PBEsol ΔSCF on r2SCAN+rVV10 geometries gives a C atom (bonded to 3 H and N; one of 2 alike) of intact adsorbed HNMe2 on fluorine-terminated (101) surface of α-cristobalite SiO2 with 4.9 F atoms/nm² (at a coverage of 0.61/nm²) (remark: its lab check passed, but had no case like this) a C 1s core ionization energy (relative to the vacuum level of the surface with no adsorbate, calibrated using one experimental peak) of 292.28 eV.